ferroelectric orthorhombic hafnium oxide ((001) biaxial strain, ε = -1.2%) was studied in PET-OMAD-S (machine-learned potential), where its total energy per atom referenced to zero strain equals 4.779 meV per atom and its direction-averaged in-plane stress σ_ip (positive for tension) equals -5.929 GPa.
ZrMoS₄ (P-6m2) ((0001) biaxial strain, ε = -2.4%) was studied in r2SCAN+rVV10, where its total energy per atom referenced to zero strain equals 18.02 meV per atom and its direction-averaged in-plane stress σ_ip (positive for tension) equals -6.160 GPa.
Within PET-OMat-S (machine-learned potential), Ti₆AlSiC₄ (P-6m2) (+2% axial strain along [1-100] at fixed cross-section) is found to have a total energy per atom referenced to zero strain of 4.812 meV per atom and a stress along the uniaxial loading direction (positive for tension) of 6.106 GPa.
SnGe2SiO8 (C2/m) (+1.5% biaxial strain in the (001) plane) was studied in rigid-ion Morse (force field), where its total energy per atom referenced to zero strain equals 6.428 meV per atom and its direction-averaged in-plane stress σ_ip (positive for tension) equals 6.931 GPa.
Within Stillinger-Weber (force field), a sheet of Mo2SSe3 (-1.5% uniaxial strain along a shortest lattice vector) is found to have a total energy per atom referenced to zero strain of 2.196 meV per atom and a 2D uniaxial stress σ (positive in tension) of -1.531 N/m.
LaY (P-6m2) (+3.6% biaxial strain in the (0001) plane, other dimensions held) was studied in LDA (remark: doubtful), where its total energy per atom referenced to zero strain equals 21.12 meV per atom.
zinc-blende aluminum phosphide (F-43m) (shear strain of +3.38% between the [110] and [001] directions) was studied in PET-OMAD-S (machine-learned potential), where its total energy per atom referenced to zero strain equals 4.158 meV per atom and its stress in shear equals 1.900 GPa.
Within PET-OMAD-S (machine-learned potential), ordered Ta₀.₇₅Nb₀.₂₅W₀.₂₅Mo₀.₇₅ (Cmm2) ((001) in-plane biaxial strain of +1%, no out-of-plane cell relaxation) is found to have a total energy per atom referenced to zero strain of 4.560 meV per atom and a direction-averaged in-plane stress σ_ip (positive for tension) of 4.401 GPa.
Within PET-MAD-S 1.6 (machine-learned potential), HfNbSi₂C₄ (P3m1) (+1.5% axial strain along [0001] at fixed cross-section) is found to have a total energy per atom referenced to zero strain of 2.614 meV per atom and a stress along the uniaxial loading direction (positive for tension) of 4.383 GPa.
An atomically thin sheet of Sn₂PtS₂Se₄ (isotropic in-plane strain of +1.6%) was studied in SevenNet-l3i5 (machine-learned potential), where its total energy per atom referenced to zero strain equals 3.949 meV per atom and its avg. in-plane σ_2D (tension > 0) equals 0.937 N/m.
Within r²SCAN, Fe₃RhN (Pm-3m) ((111) in-plane biaxial strain of +1.6%, no out-of-plane cell relaxation) (remark: doubtful) is found to have a total energy per atom referenced to zero strain of 6.136 meV per atom and a direction-averaged in-plane stress σ_ip (positive for tension) of 5.076 GPa.
Within GGA-PBEsol, ordered Mg₀.₅Cd₀.₅F₂ (Cmmm) ((010) biaxial strain, ε = -1.5%) is found to have a total energy per atom referenced to zero strain of 5.421 meV per atom and a direction-averaged in-plane stress σ_ip (positive for tension) of -3.969 GPa.